- cristobalite-type BAsO4, hole transport: HSE06 with spin–orbit coupling peak relaxation-time-normalized power factor at 300 K 33 ×10¹⁰ W/(m K² s), peak relaxation-time-normalized power factor at 600 K 48 ×10¹⁰ W/(m K² s), peak relaxation-time-normalized power factor at 900 K 45 ×10¹⁰ W/(m K² s)
- Ca3MnN3 in Cmcm: r²SCAN high-frequency edge of the phonon DOS 795 cm^-1, highest zone-centre LO frequency 788 cm^-1, mean vibrational frequency 322 cm^-1, Debye temperature ΘD based on the mean phonon frequency ⟨ω⟩ 619 K, maximum phonon gap 164 cm^-1, zero-point vibrational energy 60.0 meV per atom
- InSbS in C2/m, hole transport: HSE06 with spin–orbit coupling peak relaxation-time-normalized power factor at 300 K 5.4 ×10¹⁰ W/(m K² s), peak relaxation-time-normalized power factor at 600 K 14 ×10¹⁰ W/(m K² s), peak relaxation-time-normalized power factor at 900 K 24 ×10¹⁰ W/(m K² s)
- Ag3TaSe2S2 in Cmm2: r2SCAN+rVV10 and r2SCAN (remark: signs depend on the cell's orientation) piezoelectric strain tensor component d15 6.9 pC/N, piezoelectric strain tensor component d24 -7.9 pC/N, piezoelectric strain tensor component d31 3.1 pC/N, piezoelectric strain tensor component d32 -3.1 pC/N, piezoelectric strain tensor component d33 -0.1 pC/N